Simulation summary

compound, space group, case, theory, result
RhNiAs, P4/nmm, "(100) surface, 7.1 Å film", DFT (PBEsol), mean nearest-neighbor separation 2.350 Å; film thickness measured between the outermost atomic centers 5.415 Å; minimum interatomic distance 2.324 Å
ZrTiSi₄, C2/m, "(110)-oriented surface, film 7.0 angstroms in thickness", DFT (PBEsol), mean nearest-neighbor separation 2.471 Å; film thickness measured between the outermost atomic centers 6.075 Å; minimum interatomic distance 2.353 Å
Al₂B₃P₅, Cm, "(010)-oriented surface, film 5.1 angstroms in thickness", DFT (PBEsol), mean nearest-neighbor separation 2.012 Å; film thickness measured between the outermost atomic centers 4.372 Å; minimum interatomic distance 1.897 Å
Sb₈Se₅STe₆, P1, "atomically thin sheet, 1 monolayer", PBE+D3(BJ), mean nearest-neighbor separation 2.846 Å; out-of-plane distance between the outermost atoms 7.402 Å; lattice parameter along the a axis 8.217 Å; b lattice parameter 14.21 Å
KSr2AsI2, P-6m2, "(11-20) surface, 4.5 Å film", DFT (PBEsol), mean nearest-neighbor separation 3.141 Å; film thickness measured between the outermost atomic centers 2.500 Å; minimum interatomic distance 2.926 Å
gadolinium antimonide, Fm-3m, "(001)-oriented surface, film 15.3 angstroms in thickness", DFT-LDA, mean nearest-neighbor separation 3.031 Å; film thickness measured between the outermost atomic centers 12.42 Å; minimum interatomic distance 2.989 Å
fluorite-type cobalt disilicide, -, "(111)-oriented surface, film 18.4 angstroms in thickness", DFT (PBEsol), mean nearest-neighbor separation 2.298 Å; film thickness measured between the outermost atomic centers 16.79 Å; minimum interatomic distance 2.278 Å
AlWRu, P3m1, "(11-20) surface, 4.2 Å film", DFT (PBE), mean nearest-neighbor separation 2.548 Å; film thickness measured between the outermost atomic centers 2.781 Å; minimum interatomic distance 2.438 Å
HfTaSe₂Te₂, Pm, "atomically thin sheet, 1 monolayer", PBE+D3(BJ), mean nearest-neighbor separation 2.684 Å; out-of-plane distance between the outermost atoms 3.473 Å; lattice parameter along the a axis 3.665 Å; b lattice parameter 6.361 Å
TaNbC₂, R-3m, "(11-20)-oriented surface, film 9.4 angstroms in thickness", r2SCAN meta-GGA, mean nearest-neighbor separation 2.155 Å; film thickness measured between the outermost atomic centers 7.893 Å; minimum interatomic distance 2.075 Å
W₂Mo, Fmmm, "(010)-oriented surface, film 11.1 angstroms in thickness", DFT (PBEsol), mean nearest-neighbor separation 2.667 Å; film thickness measured between the outermost atomic centers 8.746 Å; minimum interatomic distance 2.645 Å
In₃Ga₂AlP₆, C2, "(100)-oriented surface, film 18.0 angstroms in thickness", DFT (PBEsol), mean nearest-neighbor separation 2.402 Å; film thickness measured between the outermost atomic centers 16.62 Å; minimum interatomic distance 2.324 Å
rutile (titania), -, "(110)-oriented surface, film 9.7 angstroms in thickness", DFT (PBEsol), mean nearest-neighbor separation 1.884 Å; film thickness measured between the outermost atomic centers 8.928 Å; minimum interatomic distance 1.827 Å
InGaSe2, P3m1, "sheet, 1 layer", PBE+D3(BJ), mean nearest-neighbor separation 2.574 Å; out-of-plane distance between the outermost atoms 5.132 Å; lattice parameter along the a axis 3.892 Å
Cu2Sb, P4/nmm, "(100) surface, 6.1 Å film", DFT (PBE), mean nearest-neighbor separation 2.556 Å; film thickness measured between the outermost atomic centers 4.252 Å; minimum interatomic distance 2.506 Å
Mn₂ZnAl, P4/mmm, "(110)-oriented surface, film 5.8 angstroms in thickness", DFT (PBEsol), mean nearest-neighbor separation 2.558 Å; film thickness measured between the outermost atomic centers 4.040 Å; minimum interatomic distance 2.533 Å
γ-nickel, -, "(110)-oriented surface, film 3.7 angstroms in thickness", DFT (PBEsol), mean nearest-neighbor separation 2.321 Å; film thickness measured between the outermost atomic centers 2.276 Å; minimum interatomic distance 2.276 Å
In₂Ga₂AlP₅, R3m, "(11-20)-oriented surface, film 4.0 angstroms in thickness", DFT (PBE), mean nearest-neighbor separation 2.371 Å; film thickness measured between the outermost atomic centers 2.778 Å; minimum interatomic distance 2.301 Å
SnSSe, Cm, "sheet, 2 layers", r2SCAN+D3(BJ), mean nearest-neighbor separation 2.615 Å; out-of-plane distance between the outermost atoms 9.403 Å; average layer-to-layer distance 6.144 Å
antifluorite lithium selenide, Fm-3m, "(111)-oriented surface, film 6.9 angstroms in thickness", DFT (PBEsol), mean nearest-neighbor separation 2.548 Å; film thickness measured between the outermost atomic centers 4.841 Å; minimum interatomic distance 2.528 Å
FeNi2, Pmmm, "(110) surface, 8.1 Å film", DFT (PBEsol), mean nearest-neighbor separation 2.423 Å; film thickness measured between the outermost atomic centers 6.044 Å; minimum interatomic distance 2.407 Å
bismuth, -, "thin film exposing the (0001) face, thickness ≈ 8 Å, Sb substituted for the outermost Bi", DFT (PBEsol), mean nearest-neighbor separation 3.022 Å; out-of-plane distance between the outermost atoms 5.422 Å; nearest-neighbor distance between a substituted site and the rest of the film 3.022 Å
In₅GaSe₄S₂, Cm, "atomically thin sheet, 1 monolayer", r2SCAN+D3(BJ), mean nearest-neighbor separation 2.551 Å; out-of-plane distance between the outermost atoms 5.396 Å; lattice parameter along the a axis 3.912 Å; b lattice parameter 20.36 Å
InGa2PAs2, Imm2, "(100) surface, 8.1 Å film", DFT (PBEsol), mean nearest-neighbor separation 2.425 Å; film thickness measured between the outermost atomic centers 6.650 Å; minimum interatomic distance 2.325 Å